When a Zn atom (with a share of the trapped electrons; neighbours O at 2.00, 2.00 and 2.40 Å; nearest metal In at 2.61 Å; 3.88 Å from the defect) at interstitial H (charge -1; as a hydroxyl; nearest metals Zn at 2.3 Å, Ga at 2.3 Å, In at 2.6 Å, In at 2.8 Å and In at 2.8 Å) in amorphous InGaZnO4 of low density (4.75 g/cm³) is calculated with r²SCAN ΔSCF (remark: not checked against measurements; a learned potential made the glass; it may ionize in a larger cell; metals trap two of the electrons, and in HSE06 such forms are almost never as stable as charge +1; includes a lasting rearrangement of the glass; without the cell's charged background, about 0.2 eV higher per unit of positive charge), the Zn 2p core-level binding energy shift relative to the Zn average in the defect-free film is 0.03 eV.
When the reaction RuCp2 → C10H9Ru* + H* (by C-H scission; RuCp2 = bis(cyclopentadienyl)ruthenium) at a full inhibitor layer of bis(dimethylamino)dimethylsilane (bound by SiMe2(NMe2)2 → SiC6H17N2* + ½ H2; 1.9 per nm²) on bare Ru(0001) (1.57 nm² cell) is calculated with r²SCAN+rVV10 (remark: not checked against measurements; an unconfirmed saddle; the inhibitors move aside, over an unknown barrier), the transition-state energy relative to the separated reactants is 0.59 eV, the ΔE‡ (from the adsorbed state) is 1.37 eV and the inhibitor-induced shift in transition-state energy (inhibited minus uninhibited surface, each at its best site) is 2.67 eV.
We ran transition-state theory on RPBE//r²SCAN+rVV10 on the etch step *Mo + *OH + HCl(g) → *Mo-Cl + H2O(g) (HCl turning OH into H2O; once the site has reacted with 1 HCl) on Mo(110), with half a layer of O in threefold hollows (2×1) (cell area 1.12 nm²) (remark: not checked against measurements) and found that its log10 of the gas-surface reaction rate per open site in s⁻¹ at 1 Torr and 25 °C, gas phase as the initial state is -4.1, its log10 of the gas-surface reaction rate per open site in s⁻¹ at 1 Torr and 250 °C, gas phase as the initial state is -0.9 and its log10 of the gas-surface reaction rate per open site in s⁻¹ at 1 Torr and 600 °C, gas phase as the initial state is 0.9.
We ran r²SCAN on r²SCAN+rVV10 geometries on the adsorbed product of the step B-O-H* + Hf(NMe2)4 → B-O-Hf(NMe2)3* + HNMe2 (earlier: BCl3 binds at O-H and loses Cl as HCl, then H2O replaces the grafted group's Cl with OH, releasing HCl (twice)) on hydroxylated α-cristobalite SiO$_2$(101) (single silanols, 4.9 OH/nm²) (adsorbed at a surface density of 0.61 × 10¹⁴ per cm²) (remark: the product may have lower forms) and found that its adsorbate-induced vacuum level shift relative to the adsorbate-free surface is -0.34 eV.
When a C atom (bonded to 2 O, and to O of the surface) of intact adsorbed CO2 on pristine α-Al$_2$O$_3$(0001) (adsorbed at a surface density of 0.73 × 10¹⁴ per cm²) is calculated with r²SCAN ΔSCF on r²SCAN+rVV10 geometries (remark: not checked against measurements), the C 1s binding-energy shift excluding final-state relaxation, relative to C coordinated to 2 O in gaseous CO$_2$ is 0.80 eV.
We ran r²SCAN+rVV10 on the reaction B2H6(g) → BH3* + BH3(g) (dissociative adsorption; one BH3 stays on the Ge atom) at the two atoms of one dimer (bare Ge and bare Si) on otherwise H-terminated Ge(001)-(2×1) (surface supercell of 2.56 nm²) (remark: the saddle covers only part of the step) and found that its d(B–Ge) at the TS (bond formed) is 2.57 Å, its transition-state interatomic distance of the B–B bond broken in the reaction is 1.84 Å, its transition-state interatomic distance of the B–H bond broken in the reaction, smaller of two values is 1.33 Å, its R(B-H) in the transition-state geometry, longer of the two bonds broken is 1.64 Å and its lower bound on the imaginary frequency of the transition state is 290 cm-1.
When a Ga atom (neighbours O at 1.83, 1.87 and 1.88 Å; H at 1.59 Å; nearest metal In at 2.87 Å; 1.59 Å from the defect) at an O vacancy holding one H (charge +1; as H on metal; the missing O was bonded to 1 In and 2 Ga; nearest metals Ga at 1.9 Å, Ga at 2.0 Å, In at 2.3 Å, In at 3.3 Å and Ga at 3.5 Å) in a-InGaO (In:Ga = 1:2) is calculated with LAK ΔSCF on r²SCAN geometries (remark: not checked against measurements; a learned potential made the glass; without the cell's charged background, about 0.2 eV higher per unit of positive charge), the Ga 2p core-level binding energy shift relative to the Ga average in the defect-free film is 0.01 eV.
We ran r²SCAN+rVV10 on the band of the Si-Si stretch of Si bonded to three C and Si (mixed with the motion of the slab's own bonds; one mode per cell) at the reacting site after the step Si-H* + SiMe3(NMe2) → Si-SiMe3* + HNMe2 on fully H-covered Si(111) surface (one terminal H per first-layer Si) (simulation cell of 1.2 nm²) (remark: the product may have lower forms; less sure, as it couples to atoms that were held) and found that its harmonic wavenumber is 422 cm-1 and its vibrational wavenumber in the harmonic approximation with hydrogen exchanged for deuterium is 410 cm-1.
When wurtzite AlN alloyed with Gd at 25% of the cation sites (zero external stress, random alloy modelled by one Al$_{36}$Gd$_{12}$N$_{48}$ SQS, no domain walls) is calculated with HSE06 (remark: not checked against measurements), the elastic stiffness constant C$_{11}$ is 278 GPa, the elastic stiffness constant C$_{12}$ is 127 GPa, the elastic stiffness constant C$_{13}$ is 115 GPa, the elastic stiffness constant C$_{33}$ is 269 GPa and the elastic stiffness constant C$_{44}$ is 82 GPa.
When a Pbcn HfO$_2$ (101) slab in vacuum (12 cation layers) (hkl relative to a 4.9 Å × 5.7 Å × 5.2 Å cell, unpassivated) is calculated with r²SCAN+rVV10 (remark: not checked against measurements; the k-mesh can miss a band edge), the χ (bulk CBM, two-surface average) is 1.89 eV.
We ran r²SCAN on Si-site Ti at the (011) twin boundary in the C54 phase of TiSi$_2$ (substituting for Si 2.0 Å from the boundary plane, one antisite atom per 1.13 nm², with a the shortest axis and c the longest) (remark: not checked against measurements) and found that its solute segregation energy, referenced to a substitutional site in bulk TiSi$_2$ (negative values favour segregation) is 0.05 eV.
We ran r²SCAN+rVV10 on polar orthorhombic (Pca21) ZrO2 with Ge on 12.5% of the cation sites, with the dopants filling adjacent cation planes in turn, normal to the polar phase's a axis (stress-free, Zr28Ge4O64 cell, uniform polarization reversal through the tetragonal structure) (remark: not checked against measurements) and found that its ΔE$_{sw}$ (switching barrier) is 47.1 meV per formula unit, its relative energy of the reversed state (initial state = 0, dopants not redistributed) is 2.5 meV per formula unit and its spontaneous polarisation along c, taken as half the switched charge is 37.3 μC/cm².